| formula | symmetry | theory | result |
|---|---|---|---|
| Rb4Ag3NpBr12 | Im-3m | r2SCAN+U | energy of formation -1.36 eV per atom |
| Cs2Zr7CBr18 | R-3 | r2SCAN+rVV10 | energy above hull 0.0 meV/atom; cohesive energy 4.48 eV/atom; density 4.94 g/cm³ |
| HfNi4Zn8 | I4/mmm | DFT (r2SCAN) | permittivity at 633 nm (ε1) -2.2; permittivity at 633 nm (ε2) 18 |
| hexagonal terbium trihydride | - | DFT (r2SCAN) | interband ε2 (0.5 eV) 0.00; interband ε2 (0.75 eV) 0.00; interband ε2 (1 eV) 0.00; interband ε2 (1.25 eV) 0.00; interband ε2 (1.5 eV) 0.00; interband ε2 (2 eV) 0.70 |
| Sr3ZnTc2O9 | P-3m1 | DFT (r2SCAN) | quadrupole coupling size (Tc) 14.0 MHz; highest NQR line (Tc) 2.32 MHz |
| AgAs | P212121 | hybrid DFT (HSE06) | calculated band gap 0.00 eV |
| V2CoPt | P4/mmm | DFT (r2SCAN) | sizes of spin moments (with spin-orbit coupling, V) 0.66 μB; sizes of spin moments (with spin-orbit coupling, Co) 1.33 μB |
| CaZrNi10 | Pmmm | DFT (r2SCAN) | states at the Fermi level 0.75 per eV per atom |